DFT results

DFT (LDA) run on lanthanum- and tungsten-doped TiO2 anatase (2 La and 1 W in place of titanium in 8 formula units), lowest-energy configuration found, relaxed to zero stress, space group P1, parent anatase axes with a ≤ b, single domain at 0 K and constant strain (remark: the same calculation in r2SCAN+rVV10 missed its lab check; the anatase cell is probably only metastable; the anatase cell is partly reconstructed) finished: dielectric constant along a between fields of ±1 MV/cm = 24.1, change in a-axis polarization from 0 to 1 MV/cm for the field polarity with the smaller response = 2.04 μC cm⁻², energy storage density (ESD) at 1 MV/cm in the stiffer of the ±a directions = 1.01 J/cm³, ΔPa at E = 1 MV/cm (softer polarity) = 2.05 μC cm⁻², energy storage density (ESD) at 1 MV/cm in the softer of the ±a directions = 1.02 J/cm³
r2SCAN+rVV10 with PBEsol's Born charges and ε∞ run on a (100) superlattice of anatase TiO2 and SnO2, 2 and 2 cation planes in turn, stress-free, space group Pmna, the ideal anatase cell's axes, single domain at 0 K and fixed strain (remark: this method missed its lab check) finished: out-of-plane dielectric constant between fields of ±1 MV/cm = 17.7, out-of-plane ΔP at E = 1 MV/cm = 1.48 μC cm⁻², dielectric energy density under a field of 1 MV/cm applied normal to the layers = 0.74 J/cm³
DFT-PBEsol run on perovskite BaZrO3:Zn (1 Zn_Ba per 8 f.u.), zero stress, P1, pseudocubic a ≤ b ≤ c, monodomain, 0 K, clamped (remark: not checked against measurements; the cell is polar, so this may be a frozen ferroelectric's response) finished: dielectric constant along a between fields of ±1 MV/cm = 38.9, change in a-axis polarization from 0 to 1 MV/cm for the field polarity with the smaller response = 3.33 μC cm⁻², energy storage density (ESD) at 1 MV/cm in the stiffer of the ±a directions = 1.66 J/cm³, ΔPa at E = 1 MV/cm (softer polarity) = 3.37 μC cm⁻², energy storage density (ESD) at 1 MV/cm in the softer of the ±a directions = 1.69 J/cm³
DFT-PBEsol run on perovskite SrHfO3 with 1 Ce for Hf in 8 formula units, stress-free, space group P-1, pseudocubic axes a ≤ b ≤ c, single domain at 0 K and fixed strain (remark: not checked against measurements) finished: dielectric constant along a between fields of ±1 MV/cm = 34.5, dielectric polarisation induced along a by a 1 MV cm⁻¹ field = 2.96 μC cm⁻², stored energy density at 1 MV/cm along a = 1.48 J/cm³
DFT-PBEsol run on In-doped rutile TiO2 with 2 In replacing Ti and 2 interstitial H per 8 formula units, lowest arrangement found, stress-free, space group Pm, the ideal rutile cell's axes a ≤ b, single domain at 0 K and fixed strain (remark: the same calculation in r2SCAN+rVV10 missed its lab check; the cell is polar, so this may be a frozen ferroelectric's response; undoped rutile TiO2 comes out much too soft) finished: effective dielectric constant along the b axis over a ±1 MV/cm field range = 83.8, polarization change ΔP along b under a field of 1 MV/cm applied in the stiffer sense = 5.82 μC cm⁻², Wst (1 MV/cm, E ∥ b, stiffer sense) = 2.74 J/cm³, field-induced polarization at 1 MV/cm along b in the softer sense = 8.84 μC cm⁻², Wst (1 MV/cm, E ∥ b, softer sense) = 4.68 J/cm³
r2SCAN+rVV10 with PBEsol's Born charges and ε∞ run on perovskite KTaO3:Nb (1 Nb_Ta per 8 f.u.), fully relaxed, space group R3m, pseudocubic a ≤ b ≤ c, single-domain response at constant strain, 0 K (remark: this method missed its lab check; functionals disagree on whether it's polar; the soft mode is very sensitive to the pseudopotentials; seems to include a switch that may be irreversible; the cell is polar, so this may be a frozen ferroelectric's response) finished: large-signal permittivity along c over ±1 MV/cm = 166, field-induced polarization at 1 MV/cm along c (stiffer field polarity) = 10.68 μC cm⁻², capacitive energy density on charging to 1 MV/cm along +c or −c, whichever is dielectrically stiffer = 4.24 J/cm³, P(1 MV/cm) − P(0) along c in the softer sense = 18.57 μC cm⁻², energy storage density at 1 MV/cm in the softer direction along the c axis = 3.96 J/cm³
DFT (LDA) run on rock-salt MgO co-substituted with 1 B at Mg sites and 1 N at O sites in 16 formula units, single-domain Cm phase, lowest-energy configuration sampled, clamped at its stress-free lattice, 0 K, pseudocubic axes ordered a ≤ b ≤ c (remark: not checked against measurements; r2SCAN+rVV10 misses the rise in permittivity seen in real (Be,Mg)O films) finished: large-signal permittivity along c over ±1 MV/cm = 9.92, field-induced polarization at 1 MV/cm along c (stiffer field polarity) = 0.79 μC cm⁻², capacitive energy density on charging to 1 MV/cm along +c or −c, whichever is dielectrically stiffer = 0.39 J/cm³, P(1 MV/cm) − P(0) along c in the softer sense = 0.79 μC cm⁻², energy storage density at 1 MV/cm in the softer direction along the c axis = 0.40 J/cm³
DFT (LDA) run on perovskite-phase NaTaO3, film orientation: (110), biaxial strain: 0%, space group: P-1, axes: pseudocubic with a ≤ b, single domain, fixed strain, 0 K (remark: the same calculation in r2SCAN+rVV10 missed its lab check; the soft mode is very sensitive to the pseudopotentials) finished: large-signal out-of-plane permittivity over ±1 MV/cm = 107, induced out-of-plane polarisation at a field of 1 MV/cm = 9.39 μC cm⁻², energy density ∫E dP on charging to 1 MV/cm along the surface normal = 4.52 J/cm³
DFT (LDA) run on perovskite BaZrO3:Sn (6 Sn_Zr per 8 f.u.), single quasirandom supercell, lattice fixed at its zero-stress parameters, P4/mmm phase, a ≤ b ≤ c in pseudocubic notation, single-domain state at 0 K (remark: not checked against measurements; its symmetry isn't settled) finished: large-signal permittivity along c over ±1 MV/cm = 24.8, induced polarization ΔPc (E ∥ c, 1 MV/cm) = 2.11 μC cm⁻², energy stored per unit volume in a 1 MV/cm field parallel to c = 1.06 J/cm³
r2SCAN+rVV10 with PBEsol's Born charges and ε∞ run on anatase polymorph of TiO2 doped substitutionally with 1 Y (for Ti) and interstitially with 1 Li per 16 formula units, lowest-energy configuration found, relaxed to zero stress, space group P1, parent anatase axes with a ≤ b, single domain at 0 K and constant strain (remark: this method missed its lab check; seems to include a switch that may be irreversible; the cell is polar, so this may be a frozen ferroelectric's response) finished: effective dielectric constant along the b axis over a ±1 MV/cm field range = 93.7, polarization change ΔP along b under a field of 1 MV/cm applied in the stiffer sense = 5.26 μC cm⁻², Wst (1 MV/cm, E ∥ b, stiffer sense) = 2.59 J/cm³, field-induced polarization at 1 MV/cm along b in the softer sense = 11.15 μC cm⁻², Wst (1 MV/cm, E ∥ b, softer sense) = 2.75 J/cm³
r2SCAN+rVV10 with PBEsol's Born charges and ε∞ run on zinc- and tantalum-doped TiO2 anatase (4 Zn and 8 Ta in place of titanium in 12 formula units), lowest-energy configuration in the search, zero-stress geometry, symmetry P-1, a ≤ b along the parent anatase axes, single-domain crystal at constant strain, 0 K (remark: this method missed its lab check) finished: effective dielectric constant along the b axis over a ±1 MV/cm field range = 25.4, field-induced polarization along b at 1 MV/cm = 2.16 μC cm⁻², energy-storage density W at E = 1 MV/cm (E ∥ b) = 1.08 J/cm³
DFT (LDA) run on perovskite superlattice with SrTiO3 and BaZrO3 layered parallel to the (111) plane, 2 and 2 cation planes in alternation, σ = 0 cell, space group P1, pc a ≤ b ≤ c, monodomain, clamped, 0 K (remark: the same calculation in r2SCAN+rVV10 missed its lab check; functionals disagree on how polar it is; the cell is polar, so this may be a frozen ferroelectric's response; omits the quantum motion that keeps real SrTiO3 non-polar) finished: out-of-plane dielectric constant between fields of ±1 MV/cm = 96.6, ΔP(1 MV/cm) normal to the layers, stiffer sense = 8.39 μC cm⁻², energy density stored at 1 MV/cm normal to the layers, in the stiffer sense = 4.19 J/cm³, polarization induced by 1 MV/cm normal to the layers, in the softer sense = 8.54 μC cm⁻², energy density stored by a 1 MV/cm field perpendicular to the layers, in the softer (more polarizable) sense = 4.27 J/cm³